{"formula": "trigonal Cs₃Sb₂I₆Br₃", "sg": "P-3m1", "xc": "r2SCAN+rVV10", "volume [A^3/atom]": 42.1}
{"formula": "triclinic Nb₃CdBi₆O₁₈", "sg": "P1", "xc": "r²SCAN", "net spin moment with SOC [μB per formula unit]": 1.00}
{"formula": "orthorhombic Au₄Pd₅Ca₂", "sg": "Fmmm", "xc": "r²SCAN", "⟨q_Bader⟩(Ca) [e]": 1.51, "⟨q_Bader⟩(Pd) [e]": -0.23, "⟨q_Bader⟩(Au) [e]": -0.47}
{"formula": "Hf5PdSb3", "sg": "P63/mcm", "xc": "r²SCAN", "5d orbital population per Hf atom (occupied states)": 3.3, "band center ε_5d − EF of occupied Hf states [eV]": -2.36, "4d orbital population per Pd atom (occupied states)": 9.2, "band center ε_4d − EF of occupied Pd states [eV]": -3.84, "5s orbital population per Sb atom (occupied states)": 1.4, "band center ε_5s − EF of occupied Sb states [eV]": -10.60}
{"formula": "monoclinic WBiSbO₆", "sg": "C2", "xc": "r2SCAN shifted to the HSE06 gap", "n(0)": 2.28, "high-frequency relative permittivity": 5.18, "589 nm refractive index": 2.36, "long-wavelength birefringence": 0.056, "optical birefringence at 589 nm": 0.069, "νd": 22}
{"formula": "orthorhombic CuCo₃Hf₄", "sg": "Pmm2", "xc": "r²SCAN", "average atomic basin volume of hafnium from Bader analysis [Å^3]": 14.5, "average atomic basin volume of cobalt from Bader analysis [Å^3]": 17.7, "average atomic basin volume of copper from Bader analysis [Å^3]": 17.3}
{"formula": "rhombohedral AlZn₂RhSc₄", "sg": "R-3m", "xc": "r²SCAN", "reflectance at 450 nm [%]": 44, "reflectance at 550 nm [%]": 49, "reflectance at 633 nm [%]": 53, "reflectance at 650 nm [%]": 53}
{"formula": "monoclinic SnCd₃K₂P₄", "sg": "Cm", "xc": "r2SCAN+rVV10", "electric field gradient Vzz at Sn [×10²¹ V/m²]": -7.05, "asymmetry parameter of the electric field gradient at Sn": 0.71}
{"formula": "orthorhombic Al₃Ga₆Ag", "sg": "Cmc2₁", "xc": "r²SCAN", "ρλ along the worst axis [×10⁻¹⁶ Ω m²]": 29.0}
{"formula": "Nb5Te8", "sg": "C2/m", "xc": "r2SCAN+rVV10", "net spin moment with SOC [μB per formula unit]": 1.78}
{"formula": "AcOAt", "sg": "P4/nmm", "xc": "HSE", "calculated energy gap [eV]": 4.06}
{"formula": "orthorhombic Ti₃Bi₄O₁₂", "sg": "Aea2", "xc": "r²SCAN", "6s orbital population per Bi atom (occupied states)": 1.8, "occupied Bi 6s band center relative to the valence band maximum [eV]": -8.05, "6p orbital population per Bi atom (occupied states)": 1.3, "occupied Bi 6p band center relative to the valence band maximum [eV]": -3.64, "3d orbital population per Ti atom (occupied states)": 2.0, "occupied Ti 3d band center relative to the valence band maximum [eV]": -3.19}
{"formula": "cubic SnAmCrEuO₆", "sg": "F-43m", "xc": "r2SCAN+U", "Re εr at 633 nm wavelength": 5.0, "imaginary part of the dielectric function at 633 nm": 0.01}
{"formula": "orthorhombic SnSrBaO₄", "sg": "Cmcm", "xc": "r²SCAN", "elastic constant C11 [GPa]": 200, "elastic constant C12 [GPa]": 75.7, "elastic constant C13 [GPa]": 68.5, "elastic constant C22 [GPa]": 219, "elastic constant C23 [GPa]": 75.7, "elastic constant C33 [GPa]": 200}
{"formula": "Sc4Au3Zn", "sg": "R-3m", "xc": "r²SCAN", "⟨q_Bader⟩(Sc) [e]": 1.61, "⟨q_Bader⟩(Au) [e]": -1.87, "⟨q_Bader⟩(Zn) [e]": -0.84}
{"formula": "Ba2CaCu2MoO8", "sg": "P4/mmm", "xc": "r2SCAN+U", "volume [A^3/atom]": 13.2}